DFT results

We ran DFT (r2SCAN) on TiV8 (I4/mmm) and found that its permittivity at 633 nm (ε1) is 0.52 and its permittivity at 633 nm (ε2) is 27.
We ran DFT (r2SCAN) on CrCo3Ni4 (I4/mmm) and found that its permittivity at 633 nm (ε1) is -13 and its permittivity at 633 nm (ε2) is 34.
When tetragonal Co-Pd-Cu compound CoPd6Cu (#123) is calculated with DFT (r2SCAN), the permittivity at 633 nm (ε1) is -15 and the permittivity at 633 nm (ε2) is 21.
When tetragonal ZnCrY2As2O2 (#115) is calculated with DFT (r2SCAN), the permittivity at 633 nm (ε1) is 8.9 and the permittivity at 633 nm (ε2) is 0.62.